| Formula | Symmetry | Theory | Remark | Mixing energy relative to RbNa2SbO4 and RbNa2AsO4 in the I-42m structure [meV/atom] |
|---|---|---|---|---|
| Na6Rb3SbAs2O12 | I222 | DFT-HSE06 | doubtful: it includes the strain energy of another functional's geometry | 3.446 |